crystal & symmetry & method & result \\
\hline
O₆SbTaTi & Cc & r2SCANh & volume 12.2 Å³/atom \\
intermetallic HoScOs & P6̄2m & r²SCAN & shear modulus 39 GPa; Young's modulus 106 GPa \\